Simulation summary

When Y<sub>6</sub>ScAl<sub>2</sub> in C2/m, #12 is calculated with r2SCAN meta-GGA, the states at the Fermi level per eV per atom of its element (Y 4d) is 0.73, the states at the Fermi level per eV per atom of its element (Sc 3d) is 0.81 and the states at the Fermi level per eV per atom of its element (Al 3p) is 0.34.

When Mg2Au4Sn in C2/m is calculated with r2SCAN meta-GGA, the states at the Fermi level per eV per atom of its element (Au 5d) is 0.060, the states at the Fermi level per eV per atom of its element (Sn 5s) is 0.071 and the states at the Fermi level per eV per atom of its element (Sn 5p) is 0.41.

We ran r2SCAN meta-GGA on Mg<sub>5</sub>Pd<sub>4</sub>Ag in P4/mmm, #123 and found that its states at the Fermi level per eV per atom of its element (Pd 4d) is 0.19 and its states at the Fermi level per eV per atom of its element (Ag 4d) is 0.029.

When LaBi<sub>2</sub>Cu<sub>2</sub>O<sub>4</sub>S<sub>2</sub> in I4/mmm, #139 is calculated with r²SCAN+rVV10, the states at the Fermi level per eV per atom of its element (La 5d) is 0.009, the states at the Fermi level per eV per atom of its element (La 4f) is 0.002, the states at the Fermi level per eV per atom of its element (Bi 6s) is 0.023, the states at the Fermi level per eV per atom of its element (Bi 6p) is 0.039, the states at the Fermi level per eV per atom of its element (Cu 3d) is 0.83 and the states at the Fermi level per eV per atom of its element (O 2p) is 0.021.

When PdAu<sub>2</sub>Ge<sub>4</sub> in P2/m, #10 is calculated with r2SCAN meta-GGA, the states at the Fermi level per eV per atom of its element (Pd 4d) is 0.16, the states at the Fermi level per eV per atom of its element (Au 5d) is 0.10, the states at the Fermi level per eV per atom of its element (Ge 4s) is 0.063 and the states at the Fermi level per eV per atom of its element (Ge 4p) is 0.39.

When YbRhSn in P-62m, #189 is calculated with r2SCAN meta-GGA, the states at the Fermi level per eV per atom of its element (Yb 5d) is 0.30, the states at the Fermi level per eV per atom of its element (Yb 4f) is 1.54, the states at the Fermi level per eV per atom of its element (Rh 4d) is 0.48, the states at the Fermi level per eV per atom of its element (Sn 5s) is 0.031 and the states at the Fermi level per eV per atom of its element (Sn 5p) is 0.48.

We ran r2SCAN meta-GGA on Ti<sub>4</sub>N<sub>3</sub> in I4/mmm, #139 and found that its states at the Fermi level per eV per atom of its element (Ti 3d) is 0.82 and its states at the Fermi level per eV per atom of its element (N 2p) is 0.088.

We ran r2SCAN meta-GGA on Rh<sub>4</sub>IrPt<sub>3</sub> in C2/m, #12 and found that its states at the Fermi level per eV per atom of its element (Rh 4d) is 1.52, its states at the Fermi level per eV per atom of its element (Ir 5d) is 1.33 and its states at the Fermi level per eV per atom of its element (Pt 5d) is 1.04.

When La2PtCuGe4 in Amm2 is calculated with r2SCAN meta-GGA, the states at the Fermi level per eV per atom of its element (La 5d) is 0.34, the states at the Fermi level per eV per atom of its element (La 4f) is 0.093, the states at the Fermi level per eV per atom of its element (Pt 5d) is 0.21, the states at the Fermi level per eV per atom of its element (Cu 3d) is 0.12, the states at the Fermi level per eV per atom of its element (Ge 4s) is 0.048 and the states at the Fermi level per eV per atom of its element (Ge 4p) is 0.25.

When La3SbTe2 in Immm is calculated with r²SCAN+rVV10, the states at the Fermi level per eV per atom of its element (La 5d) is 0.75, the states at the Fermi level per eV per atom of its element (La 4f) is 0.16, the states at the Fermi level per eV per atom of its element (Sb 5s) is 0.003, the states at the Fermi level per eV per atom of its element (Sb 5p) is 0.085, the states at the Fermi level per eV per atom of its element (Te 5s) is 0.003 and the states at the Fermi level per eV per atom of its element (Te 5p) is 0.063.

When Ca2HfPt4Ge3 in P-4m2 is calculated with r2SCAN meta-GGA, the states at the Fermi level per eV per atom of its element (Ca 3d) is 0.30, the states at the Fermi level per eV per atom of its element (Hf 5d) is 0.74, the states at the Fermi level per eV per atom of its element (Pt 5d) is 0.45, the states at the Fermi level per eV per atom of its element (Ge 4s) is 0.048 and the states at the Fermi level per eV per atom of its element (Ge 4p) is 0.46.

When Ti4CuGa5 in P4/m is calculated with r2SCAN meta-GGA, the states at the Fermi level per eV per atom of its element (Ti 3d) is 1.10, the states at the Fermi level per eV per atom of its element (Cu 3d) is 0.16, the states at the Fermi level per eV per atom of its element (Ga 4s) is 0.020 and the states at the Fermi level per eV per atom of its element (Ga 4p) is 0.18.

When Zr<sub>5</sub>Pd<sub>3</sub> in Pmmm, #47 is calculated with r2SCAN meta-GGA, the states at the Fermi level per eV per atom of its element (Zr 4d) is 0.89 and the states at the Fermi level per eV per atom of its element (Pd 4d) is 0.28.

We ran r2SCAN meta-GGA on AcMg<sub>2</sub>In<sub>2</sub> in I4/mmm, #139 and found that its states at the Fermi level per eV per atom of its element (Ac 6d) is 0.68, its states at the Fermi level per eV per atom of its element (Ac 5f) is 0.060, its states at the Fermi level per eV per atom of its element (In 5s) is 0.017 and its states at the Fermi level per eV per atom of its element (In 5p) is 0.33.

We ran r2SCAN meta-GGA on tetragonal Sc3AgN in I4/mcm and found that its states at the Fermi level per eV per atom of its element (Sc 3d) is 1.07, its states at the Fermi level per eV per atom of its element (Ag 4d) is 0.062 and its states at the Fermi level per eV per atom of its element (N 2p) is 0.046.

We ran r2SCAN meta-GGA on CrFeB2 in Amm2 and found that its states at the Fermi level per eV per atom of its element (Cr 3d) is 0.69, its states at the Fermi level per eV per atom of its element (Fe 3d) is 0.46 and its states at the Fermi level per eV per atom of its element (B 2p) is 0.059.

When CaLa<sub>5</sub>In<sub>4</sub> in P4/mmm, #123 is calculated with r2SCAN meta-GGA, the states at the Fermi level per eV per atom of its element (Ca 3d) is 0.53, the states at the Fermi level per eV per atom of its element (La 5d) is 0.91, the states at the Fermi level per eV per atom of its element (La 4f) is 0.097, the states at the Fermi level per eV per atom of its element (In 5s) is 0.045 and the states at the Fermi level per eV per atom of its element (In 5p) is 0.38.

We ran r²SCAN+rVV10 on La<sub>6</sub>Sb<sub>5</sub>S in C2/m, #12 and found that its states at the Fermi level per eV per atom of its element (La 5d) is 0.34, its states at the Fermi level per eV per atom of its element (La 4f) is 0.044, its states at the Fermi level per eV per atom of its element (Sb 5s) is 0.001, its states at the Fermi level per eV per atom of its element (Sb 5p) is 0.064 and its states at the Fermi level per eV per atom of its element (S 3p) is 0.028.

We ran r2SCAN meta-GGA on Sr<sub>2</sub>Pd<sub>3</sub>CuSb<sub>4</sub> in P-4m2, #115 and found that its states at the Fermi level per eV per atom of its element (Sr 4d) is 0.27, its states at the Fermi level per eV per atom of its element (Pd 4d) is 0.27, its states at the Fermi level per eV per atom of its element (Cu 3d) is 0.13, its states at the Fermi level per eV per atom of its element (Sb 5s) is 0.046 and its states at the Fermi level per eV per atom of its element (Sb 5p) is 0.46.

We ran r²SCAN+rVV10 on HfTe in P4/nmm, #129 and found that its states at the Fermi level per eV per atom of its element (Hf 5d) is 0.91, its states at the Fermi level per eV per atom of its element (Te 5s) is 0.015 and its states at the Fermi level per eV per atom of its element (Te 5p) is 0.10.

We ran r2SCAN meta-GGA on La<sub>2</sub>Al<sub>2</sub>Ge<sub>3</sub> in C2/m, #12 and found that its states at the Fermi level per eV per atom of its element (La 5d) is 0.92, its states at the Fermi level per eV per atom of its element (La 4f) is 0.11, its states at the Fermi level per eV per atom of its element (Al 3p) is 0.18, its states at the Fermi level per eV per atom of its element (Ge 4s) is 0.034 and its states at the Fermi level per eV per atom of its element (Ge 4p) is 0.22.

We ran r2SCAN meta-GGA on PtAuSn<sub>2</sub> in P-3m1, #164 and found that its states at the Fermi level per eV per atom of its element (Pt 5d) is 0.40, its states at the Fermi level per eV per atom of its element (Au 5d) is 0.19, its states at the Fermi level per eV per atom of its element (Sn 5s) is 0.10 and its states at the Fermi level per eV per atom of its element (Sn 5p) is 0.42.

When RhAg4Zn5 in P4/mmm is calculated with r2SCAN meta-GGA, the states at the Fermi level per eV per atom of its element (Rh 4d) is 0.34, the states at the Fermi level per eV per atom of its element (Ag 4d) is 0.034 and the states at the Fermi level per eV per atom of its element (Zn 3d) is 0.006.

When NbMnRuZn in F-43m is calculated with r2SCAN meta-GGA, the states at the Fermi level per eV per atom of its element (Nb 4d) is 0.81, the states at the Fermi level per eV per atom of its element (Mn 3d) is 0.74, the states at the Fermi level per eV per atom of its element (Ru 4d) is 0.53 and the states at the Fermi level per eV per atom of its element (Zn 3d) is 0.011.

When YZn<sub>3</sub>Si in I4mm, #107 is calculated with r2SCAN meta-GGA, the states at the Fermi level per eV per atom of its element (Y 4d) is 0.47, the states at the Fermi level per eV per atom of its element (Zn 3d) is 0.005 and the states at the Fermi level per eV per atom of its element (Si 3p) is 0.068.

When Mn<sub>7</sub>Al<sub>12</sub> in P-1, #2 is calculated with r2SCAN meta-GGA, the states at the Fermi level per eV per atom of its element (Mn 3d) is 0.77 and the states at the Fermi level per eV per atom of its element (Al 3p) is 0.20.

When SrLaSe2 in R-3m is calculated with r²SCAN+rVV10, the states at the Fermi level per eV per atom of its element (Sr 4d) is 0.32, the states at the Fermi level per eV per atom of its element (La 5d) is 1.06, the states at the Fermi level per eV per atom of its element (La 4f) is 0.17 and the states at the Fermi level per eV per atom of its element (Se 4p) is 0.063.

When Ca5AgAl2 in I4/mcm is calculated with r2SCAN meta-GGA, the states at the Fermi level per eV per atom of its element (Ca 3d) is 0.52, the states at the Fermi level per eV per atom of its element (Ag 4d) is 0.018 and the states at the Fermi level per eV per atom of its element (Al 3p) is 0.91.

We ran r2SCAN meta-GGA on Au<sub>2</sub>MnIn in Fm-3m, #225 and found that its states at the Fermi level per eV per atom of its element (Au 5d) is 0.075, its states at the Fermi level per eV per atom of its element (Mn 3d) is 0.43, its states at the Fermi level per eV per atom of its element (In 5s) is 0.088 and its states at the Fermi level per eV per atom of its element (In 5p) is 0.42.

We ran r2SCAN meta-GGA on NbCuAuZn in P4mm and found that its states at the Fermi level per eV per atom of its element (Nb 4d) is 1.51, its states at the Fermi level per eV per atom of its element (Cu 3d) is 0.21, its states at the Fermi level per eV per atom of its element (Au 5d) is 0.15 and its states at the Fermi level per eV per atom of its element (Zn 3d) is 0.008.

When ScAgGaSn in Pmmm, #47 is calculated with r2SCAN meta-GGA, the states at the Fermi level per eV per atom of its element (Sc 3d) is 0.60, the states at the Fermi level per eV per atom of its element (Ag 4d) is 0.059, the states at the Fermi level per eV per atom of its element (Ga 4s) is 0.054, the states at the Fermi level per eV per atom of its element (Ga 4p) is 0.24, the states at the Fermi level per eV per atom of its element (Sn 5s) is 0.030 and the states at the Fermi level per eV per atom of its element (Sn 5p) is 0.21.

We ran r2SCAN meta-GGA on HT-TiPtGe and found that its states at the Fermi level per eV per atom of its element (Ti 3d) is 0.26, its states at the Fermi level per eV per atom of its element (Pt 5d) is 0.060, its states at the Fermi level per eV per atom of its element (Ge 4s) is 0.002 and its states at the Fermi level per eV per atom of its element (Ge 4p) is 0.033.